* Li2CoSnO4 in P2/m: r2SCAN+U shifted to the HSE06 gap onset of direct absorption at 1 per μm 4.55 eV, calculated onset above band gap 1.11 eV, onset of direct absorption at 10 per μm 5.34 eV, direct absorption at 589 nm 0.00 per μm, efficiency of an ideal solar cell 0.5 μm thick by direct absorption 0.0 %
* YSBr in Pmmn: r2SCAN+rVV10 electron mass (along a) 0.58 m_e, electron mass (along c) 1.1 m_e, electron mass (along b) 1.8 m_e
* Sc3Ag2Al7 in R-3m: r2SCAN interband ε2 (0.5 eV) 43, interband ε2 (0.75 eV) 23, interband ε2 (1 eV) 28, interband ε2 (1.25 eV) 32, interband ε2 (1.5 eV) 30, interband ε2 (2 eV) 28
* Ca3MgU2N6 in C2/m: r2SCAN shifted to the HSE06 gap refractive index at long wavelengths 2.45, electronic permittivity 6.02, refractive index at 589 nm 2.61, birefringence at long wavelengths 0.190, birefringence at 589 nm 0.225, onset of direct absorption at 1 per μm 2.35 eV
* Sr2Ir3PtSn4 in P-4m2: r2SCAN states at Fermi level with spin-orbit coupling 0.68 per eV per atom
* CsDyMnBr6 in P312: r2SCAN+U+rVV10 formation energy -1.82 eV/atom
* Ta5Cr in C2/m: r2SCAN states at the Fermi level 1.10 per eV per atom
* Mg2CuZn in Cmcm: r2SCAN states at the Fermi level per eV per atom of its element (Cu 3d) 0.050, states at the Fermi level per eV per atom of its element (Zn 3d) 0.004
* CrNi5Pd2 in I4/mmm: r2SCAN interband ε2 (3 eV) 13, interband ε2 (5 eV) 5.4
* Ac2NSBr in C2/m: r2SCAN+rVV10 electron effective mass 0.51 m_e
* Y3NiIn2Ga3 in P-62m: r2SCAN field gradient Vzz (In) -16.4 ×10²¹ V/m², field gradient's asymmetry (In) 0.00, quadrupole coupling size (In) 306 MHz, highest NQR line (In) 51.0 MHz, field gradient Vzz (Ga) -5.39 ×10²¹ V/m², field gradient's asymmetry (Ga) 0.87
* potassium thioarsenate (K3AsS4) in Pnma: r2SCAN+rVV10 bulk modulus 21 GPa